Computed values

We ran MACE-MPA-0 (machine-learned potential) on intermetallic Zr2CoAl8 [P4/mmm, tetragonal] and found that its average volume per atom is 16.4 Å3/atom.